Computed values

Calculations on MnPdCo2 (space group P2_1/m) with DFT-PBEsol yield an average DOS within approximately ±0.2 eV of the Fermi level of 1.416 states/eV per atom, a spin polarization P close to the Fermi level of -15.77 % and a highest spin moment of any atom of 1.441 Bohr magnetons. Calculations on ZnCoSi2As2 (space group R3m) with DFT-PBEsol yield an average volume per atom of 16.0 Å³/atom. Calculations on BiHgCa (space group F-43m) (on the lattice of CaAuBi) with PBE+D3 yield a lowest Γ-point phonon frequency excluding acoustic modes (imaginary reported as negative) of 105.5 cm⁻¹. With DFT-PBEsol, we obtain for Al5GaP2Sb4 (space group Cm) (+4.5% uniaxial strain along [010]) a strain energy per atom of 13.50 meV/atom and a uniaxial stress σ (positive in tension) of 3.632 GPa. With GFN1-xTB (tight binding), we obtain for MoPtS4 (space group P-3m1) (remark: doubtful: it relaxed to a cell whose proportions differ from the given one's by over 8%) an average DOS within approximately ±0.2 eV of the Fermi level of 0.372 states/eV per atom, an arithmetic mean of the Voigt and Reuss shear moduli of 8.89 GPa, a Young's modulus (Voigt–Reuss–Hill average) of 25.16 GPa, a C11 of 87.78 GPa, a C12 of 33.06 GPa and a C13 of 30.74 GPa. Calculations on NbNiSi (space group P4222) with DFT-r2SCAN yield an average DOS within approximately ±0.4 eV of the Fermi level of 0.760 states/eV per atom. With PET-OMAD-S (machine-learned potential), we obtain for beta-Si3N4 (space group P6_3/m) a C44 of 83.70 GPa, a Hill-averaged Poisson ratio of 0.302, a Vickers hardness (empirical model) of 16.24 GPa, a polycrystalline P-wave velocity of 10.94 km/s, a transverse elastic wave velocity in the polycrystal of 5.822 km/s and an elastic Debye temperature θ_D of 884.8 K. When Si3N4 (P63/m) is measured, the C44 is 117 GPa (β, ceramic, single-crystal constants from X-ray elastic constants via Kröner model, gas-pressure sintered, X-ray diffraction sin²ψ), the Poisson's ratio is 0.27 (ceramic, hot-pressed, density 3.31 g/cm3), the Knoop hardness is 17.2 GPa (ceramic, hot-pressed, 100 g load) and the longitudinal speed of sound is 10600 m/s (β, ceramic, sintered, acicular grains in fine-grained matrix). When Si3N4 (phase not stated) is measured, the transverse speed of sound is 6.1 km/s (ceramic, 298 K, hot-pressed) and the Debye temperature is 1150 K. Calculations on B2 AlSc (-1% biaxial strain in the (001) plane) with DFT-PBEsol yield a lowest Γ-point phonon frequency excluding acoustic modes (imaginary reported as negative) of 291.8 cm⁻¹. Calculations on Ag2MgSiS4 (space group P1) with DFT-HSE06 (remark: doubtful: it includes the strain energy of another functional's geometry) yield an E − E(I-4 ordering) of 27.67 meV/atom. Calculations on Cr5TaN6 (space group P-6m2) with MACE-MPA-0 (machine-learned potential) yield an average volume per atom of 8.7 Å³/atom. Calculations on Sn4TiS10 (space group P-3m1) with MACE-MPA-0+D3(BJ) (machine-learned potential) yield an average volume per atom of 21.5 Å³/atom. With DFT-PBEsol, we obtain for AlGaMn2Ge2 (space group P4mm) an average volume per atom of 14.5 Å³/atom.